Simulation summary

2H delafossite copper(I) chromite (-0.75% isotropic strain within the (0001) plane) was studied in DFT (PBEsol), where its lattice strain perpendicular to the (0001) planes equals 0.442 %.
Within HSE06+D3, rhombohedral PbZnTe2 (space group R3m, #160) (+2% isotropic strain within the (0001) plane) is found to have a lattice strain perpendicular to the (0001) planes of -2.291 %.
Within DFT (r2SCAN), C14 TaCo2 (space group P6_3/mmc, #194) (-0.5% isotropic strain within the (0001) plane) is found to have a lattice strain perpendicular to the (0001) planes of 0.370 %.
Within DFT (PBEsol), hexagonal EuPd5 (space group P6/mmm, #191) (+0.5% isotropic strain within the (0001) plane) is found to have a lattice strain perpendicular to the (0001) planes of -0.394 %.
Within DFT (PBEsol), hexagonal Ti3Cu2In3 (space group P-62m, #189) (+0.8% isotropic strain within the (0001) plane) is found to have a lattice strain perpendicular to the (0001) planes of -0.892 %.
Within r²SCAN+D3(BJ), trigonal SnPt2SSe5 (space group P3m1, #156) (+1% isotropic strain within the (0001) plane) is found to have a lattice strain perpendicular to the (0001) planes of -1.764 %.
trigonal CaMn2Sb2 (space group P-3m1, #164) (+3% isotropic strain within the (0001) plane) was studied in DFT (PBEsol) (remark: not the ground state), where its lattice strain perpendicular to the (0001) planes equals -3.097 %.
rhombohedral HgZnSSe (space group R3m, #160) (+3% isotropic strain within the (0001) plane) was studied in DFT (PBEsol), where its lattice strain perpendicular to the (0001) planes equals -2.244 %.
Within DFT (r2SCAN), Zr6FeGaSn (space group P-6) (-1% biaxial strain in the (0001) plane) is found to have a lattice strain perpendicular to the (0001) planes of 0.954 %.
Within r²SCAN+D3(BJ), Hf2NbS3Te3 (space group P3m1) (-2% biaxial strain in the (0001) plane) is found to have a lattice strain perpendicular to the (0001) planes of 0.938 %.
Within DFT (r2SCAN), rhombohedral In2Ga3As2Sb3 (space group R3m, #160) (+1.6% isotropic strain within the (0001) plane) is found to have a lattice strain perpendicular to the (0001) planes of -0.768 %.
Within DFT (r2SCAN), HfZr2Co9 (space group R-3m) (+1% biaxial strain in the (0001) plane) is found to have a lattice strain perpendicular to the (0001) planes of -0.712 %.
trigonal CdMg7S6Se2 (space group P3m1, #156) (+3% isotropic strain within the (0001) plane) was studied in hybrid DFT (HSE06), where its lattice strain perpendicular to the (0001) planes equals -2.305 %.
Zr2GeC MAX phase (space group P6_3/mmc, #194) (+0.75% isotropic strain within the (0001) plane) was studied in DFT (r2SCAN), where its lattice strain perpendicular to the (0001) planes equals -0.545 %.
hexagonal YZnAl (space group P6_3/mmc, #194) (-2.4% isotropic strain within the (0001) plane) was studied in DFT (r2SCAN), where its lattice strain perpendicular to the (0001) planes equals 2.469 %.
TiV3C3 (space group R3m) (+3% biaxial strain in the (0001) plane) was studied in DFT (r2SCAN), where its lattice strain perpendicular to the (0001) planes equals -2.342 %.